Simulation summary

bare Ru(0001), reaction HfCl4 → HfCl3* + Cl* at a full inhibitor layer of acetic acid (bound by AcOH → C2H3O2* + ½ H2; 7.6 per nm²), less one molecule per cell,, 1.57 nm² cell, gas at 10 Pa | transition-state theory on rev-vdW-DF2//r2SCAN+rVV10 (remark: not checked against measurements; the inhibitors move aside, over an unknown barrier; the product can fall back, so it assumes a further step that takes 1 s; with estimated vibrations) | log10 of the net rate per site in s⁻¹ at 150 °C, for this reaction in the absence of competing ones -1.5 | log10 of the net rate per site in s⁻¹ at 250 °C, for this reaction in the absence of competing ones -1.5 | log10 of the net rate per site in s⁻¹ at 350 °C, for this reaction in the absence of competing ones -3.0
bilayer-stepped, H-terminated 4H-SiC(0001), band of the bend of CH bonded to three Si (4 modes per cell) at the reacting site before the step H* + H* → H2(g) (at two neighbouring atoms of a step's edge (C-H and C-H); with very narrow terraces), computational cell 2.6 nm² in area | r2SCAN+rVV10 (remark: not checked against measurements) | IR intensity per cell from the dynamic dipole normal to the surface 26 km/mol
m-HfO2 (-111) slab in vacuum (P21/c, 6 cation layers), bare, doped with 1 Ce for Hf per 44 Å² cell, dopants in the second cation layer | PBEsol on r2SCAN+rVV10 geometries (remark: not checked against measurements) | solution energy (taking up fluorite CeO2 and giving off monoclinic HfO2) 0.891 eV per Ce | doping-induced change in the vacuum level difference (dopant-side surface minus opposite surface) 0.00 eV
fluorinated monoclinic HfO2(-111), with 18.3 F per nm², reaction Hf(OCH3)3* + F* + CH3OH(g) → Hf(OCH3)4* + HF(g) at a top Hf atom (originally bonded to already come out onto the surface, 6.3 Å from its site, and has 6 F), in a rebuilt form of the surface, 1.31 nm² cell | ωB97M-V//r2SCAN+rVV10 (remark: not checked against measurements; includes a rearrangement of the surface; the surface has many rebuilt forms, and lower ones may exist; the surface is metastable, as it has a lower form) | energy of reaction for ligand uptake 0.18 eV
zinc-blende InP in F-43m, Sn on P's site | DD-RSH-CAM (remark: a charge may not be stable; this method missed its lab check) | (1+/2+) level relative to the valence band maximum 0.01 eV | (1+/2+) level's depth below the conduction band minimum 1.44 eV | (0/1+) level relative to the valence band maximum 0.21 eV | (0/1+) level's depth below the conduction band minimum 1.24 eV | (1-/0) level relative to the valence band maximum 0.68 eV | (1-/0) level's depth below the conduction band minimum 0.77 eV
alpha-aluminum(III) oxide in R-3c, substitutional Mo impurity at the Al site, neutral charge state, spin moment 3 μ_B, defect density 1×10²⁰ cm⁻³ | HSE06 (partly with r2SCAN force constants) + T-matrix and Boltzmann transport (remark: the same calculation in r2SCAN missed its lab check; leaves out scattering by the defect's spin or reorientation) | average defect scattering rate of 2 THz phonons from mass contrast alone 0.61 ns⁻¹ | average defect scattering rate of 3 THz phonons from mass contrast alone 4.7 ns⁻¹ | average defect scattering rate of 4 THz phonons from mass contrast alone 32 ns⁻¹ | average defect scattering rate of 6 THz phonons from mass contrast alone 190 ns⁻¹ | average defect scattering rate of 8 THz phonons from mass contrast alone 80 ns⁻¹ | average defect scattering rate of 12 THz phonons from mass contrast alone 41 ns⁻¹
hexagonal lanthanum sesquioxide, substitutional Si impurity at the La site, most stable geometry for each charge state | DFT (r2SCAN) (remark: not checked against measurements) | lowest principal value of the elastic dipole tensor for q = +1, E_F = E_VBM (positive = expansive) -11.6 eV | intermediate principal double-force moment of the defect (elastic dipole, positive = expansive), charge +1, Fermi level at the top of the valence band -11.6 eV | largest principal elastic dipole component, q = +1, Fermi level referenced to and set at the VBM (positive sign for lattice dilation) 4.3 eV
iridium in Fm-3m, jump of one solute Hf atom into a neighboring Ir vacancy, jump distance 2.72 Å, fractional displacement (0, 0.5, 0.5) | LAK + a wind-force scattering model (remark: the same calculation in r2SCAN missed its lab check; its sign is often wrong in transition metals) | K (= Z*_w·ρ, j ∥ jump direction, negative along the electron flow) 79 μΩ cm